DFT results

compound	symmetry	theory	result
Pa(SO₄)₂Cl	P3̄m1, No. 164	DFT (r2SCAN)	mean Bader charge (Pa) 3.14 e; mean Bader charge (S) 4.13 e; mean Bader charge (Cl) -0.56 e; mean Bader charge (O) -1.35 e
Ca₂Cu₇In₁₂	P3̄, No. 147	DFT (r2SCAN)	mean Bader charge (Ca) 1.42 e; mean Bader charge (Cu) -0.51 e; mean Bader charge (In) 0.06 e
Zr₃SiN	Cmcm, No. 63	DFT (r2SCAN)	mean Bader charge (Zr) 1.31 e; mean Bader charge (Si) -1.99 e; mean Bader charge (N) -1.93 e
ScGaAl	P-6m2	DFT (r2SCAN)	mean Bader charge (Sc) 1.37 e; mean Bader charge (Ga) -1.98 e; mean Bader charge (Al) 0.61 e
Ba₂MnTiO₆	R3̄m, No. 166	r²SCAN+U	mean Bader charge (Ba) 1.60 e; mean Bader charge (Mn) 1.98 e; mean Bader charge (Ti) 2.31 e; mean Bader charge (O) -1.25 e
TaNb₂Rh₅	Pbam, No. 55	DFT (r2SCAN)	mean Bader charge (Ta) 1.32 e; mean Bader charge (Nb) 1.36 e; mean Bader charge (Rh) -0.81 e
strontium metasilicate	R3̄c, No. 167	DFT (r2SCAN)	mean Bader charge (Sr) 1.67 e; mean Bader charge (Si) 3.31 e; mean Bader charge (O) -1.66 e
C₁₁H₁₄Cl₃NO₆	P2₁, No. 4	r²SCAN+rVV10	mean Bader charge (C) 0.65 e; mean Bader charge (H) 0.10 e; mean Bader charge (O) -1.16 e; mean Bader charge (N) -1.18 e; mean Bader charge (Cl) -0.14 e